DFT results

With DFT (PBEsol), we obtain for the (3 3 -2) surface of cubic tungsten (W) (Im-3m, no. 229) (off-cut from (110), not reconstructed) (remark: not checked against measurements) a work function of 4.29 eV.